{"compound": "tetragonal Cs2K2OBr2", "space_group": "I4/mmm", "method": "SevenNet-l3i5 (machine-learned potential)", "bulk modulus [GPa]": 12}
{"compound": "hexagonal Mg-La-Zn-Al compound Mg3La3Zn2Al", "space_group": "P-62m", "method": "HSE06", "bulk modulus [GPa]": 46}
{"compound": "tetragonal lithium gallium vanadium oxide Li2GaVO4", "space_group": "I-4", "method": "MACE-MPA-0 (machine-learned potential)", "bulk modulus [GPa]": 79}
{"compound": "tetragonal Si3Ge2Sn", "space_group": "I-4m2", "method": "PET-MAD-S 1.6 (machine-learned potential)", "bulk modulus [GPa]": 71}